First-principles data

Bi2Os (Pnnm, #58) / LAK / volume: 26 Å3/atom
Zr2TaNbGe2 (P-4m2) / rev-vdW-DF2 / volume: 19 Å3/atom
Bi2O2Te (I4/mmm, #139) / DFT-r2SCAN / volume: 20 Å3/atom
Ca3Ag2Ga (P4/mmm) / DFT-r2SCAN / volume: 25 Å3/atom
Al6Ru3Ti2Hf (Imm2, #44) / DFT (LDA) / volume: 14 Å3/atom
ordered Sc0.6Al0.4N (R-3m, #166) / DFT-PBEsol / volume: 10 Å3/atom
Nb2TiC2 (Immm, #71) / MACE-MPA-0 (machine-learned potential) / volume: 13 Å3/atom
MgCa2NAs (P4/mmm, #123) / DFT-PBEsol / volume: 19 Å3/atom
PbPt2Sc (Fm-3m, #225) / r2SCAN+rVV10 / volume: 19 Å3/atom
TaZnBi (I4/mmm) / DFT (LDA) / volume: 20 Å3/atom
MoNbZr2N4 (Pmm2, #25) / AM05 / volume: 11 Å3/atom
InGaSrS4 (P4/nbm, #125) / DFT-HSE06 / volume: 25 Å3/atom